Simulation summary

Nb2CS MAX phase, partner: Al(001)
functional: r2SCAN
work of adhesion at the interface with Al(001) calculated with the r2SCAN functional: 0.80 J m⁻²
wetting ratio with the aluminum (001) surface calculated using the r²SCAN meta-GGA: 0.37
specific interfacial energy in contact with aluminum (001) using the r2SCAN functional: 1.28 J m⁻²

BeGa2SnP4 (I-4)
functional: r2SCAN
heat of formation: -0.4 eV per atom

cubic ZnS(111)A/rhombohedral YOF(0001)
functional: r2SCAN+rVV10 with HSE06 band edges
valence-band edge of ZnS above that of YOF: 2.12 eV
conduction-band edge of ZnS above that of YOF: -1.13 eV

Ni(001) on Ta-ended TaN(10−11) (tungsten carbide structure)
functional: r2SCAN+rVV10
work of separation: 4.72 J m⁻²
work of adhesion (capped at twice the metal surface energy): 4.72 J m⁻²
equilibrium contact angle: 51.8 deg
metal–substrate distance: 2.01 Å

Sr4PbTi3O12 (P21)
functional: PBEsol
heat of formation: -2.9 eV per atom

tetragonal HfO2(101) grown on InSe(0001) [P63/mmc]
functional: r2SCAN+rVV10
work of separation: 0.355 J m⁻²
minimum interfacial distance: 3.09 Å
interfacial dipole: 0.324 eV

hexagonal MoSe2(0001)/cubic CaO(100)
functional: r2SCAN+rVV10 with HSE06 band edges
valence-band edge of MoSe2 above that of CaO: 0.187 eV
conduction-band edge of MoSe2 above that of CaO: -3.72 eV

cubic TmMg(100) on cubic SrO(100)
functional: r2SCAN+rVV10 with HSE06 band edges
remark: this method failed a lab check: a barrier's change between two metals on one substrate; 4f levels left out
n-type SBH: 0.353 eV
p-type SBH: 4.42 eV

P63/mmc BN(0001) on P63/mmc MoSe2(0001)
functional: r2SCAN+rVV10 with HSE06 band edges
valence-band edge of BN above that of MoSe2: -1.44 eV
conduction-band edge of BN above that of MoSe2: 2.68 eV

cubic KMgF3(100)/tetragonal BaO2(001), coincidence cell 2
functional: r2SCAN+rVV10 with HSE06 band edges
valence-band edge of KMgF3 above that of BaO2: -3.56 eV
conduction-band edge of KMgF3 above that of BaO2: 2.38 eV

1L-ZrSe2/1L-ZrS2
functional: r2SCAN+rVV10 with HSE06 band edges
remark: this method failed a lab check: barrier for holes
valence-band edge of ZrS2 above that of ZrSe2: -0.988 eV

Fd-3m Si(110) on I-43d Bi4Ge3O12(110)
functional: r2SCAN+rVV10
work of separation: 2.15 J m⁻²
minimum interfacial distance: 1.64 Å
interfacial dipole: 1.16 eV

Fm-3m CaF2(110) on Pnma LaGaO3(001)
functional: r2SCAN+rVV10 with HSE06 band edges
valence-band edge of CaF2 above that of LaGaO3: -3.32 eV
conduction-band edge of CaF2 above that of LaGaO3: 0.666 eV

LiHo2Pt3 (C2/m)
functional: r2SCAN
bulk modulus B: 118 GPa

orthorhombic PdGe(111) grown on orthorhombic TiSi(001)
functional: r2SCAN+rVV10
work of separation: 2.85 J m⁻²
minimum interfacial distance: 2.35 Å
ΔΦ (PdGe relative to TiSi): 0.521 eV

Y6CN2 (C2/m)
functional: r2SCAN+rVV10
largest site-resolved magnetic moment: 0.13 μB
μ0M: 0.00 T
modulus of the electron spin polarization P(EF): 0.00 %

MgVO2 (Fd-3m)
functional: r2SCAN
heat of formation: -2.6 eV per atom

cubic CeO2(110)/rhombohedral LaAlO3(10-14)
functional: r2SCAN+rVV10 with HSE06 band edges
valence-band edge of CeO2 above that of LaAlO3: -0.0783 eV
conduction-band edge of CeO2 above that of LaAlO3: -1.84 eV

cubic Ar(100) grown on rhombohedral InBO3(10-14)
functional: r2SCAN+rVV10
work of separation: 0.172 J m⁻²
minimum interfacial distance: 3.13 Å
interfacial dipole: -0.407 eV

fcc Rh(100) grown on cubic BaO(100)
functional: r2SCAN+rVV10
remark: this method failed a lab check: work of separation
work of separation: 1.36 J m⁻²

Y3Si5/BeTe(001) contact
functional: r2SCAN with HSE06 band edges
remark: this method failed a lab check: a barrier's change between two contacts on one III–V crystal; this method failed a lab check: a barrier's change between two nitrides or other such compounds on Si or Ge
n-type SBH: 2.07 eV
p-type SBH: 0.340 eV

cubic TiN(100) on cubic CaSe(100)
functional: r2SCAN+rVV10 with HSE06 band edges
remark: this method failed a lab check: a barrier's change between two metals on one substrate
n-type SBH: 0.216 eV
p-type SBH: 2.63 eV

trigonal CaMg2N2(10-11)/cubic YN(100)
functional: r2SCAN+rVV10 with HSE06 band edges
valence-band edge of CaMg2N2 above that of YN: -0.337 eV
conduction-band edge of CaMg2N2 above that of YN: 1.90 eV

cubic CaS(100)/tetragonal BaHfN2(001), coincidence cell 2
functional: r2SCAN+rVV10 with HSE06 band edges
valence-band edge of CaS above that of BaHfN2: -2.56 eV
conduction-band edge of CaS above that of BaHfN2: -1.31 eV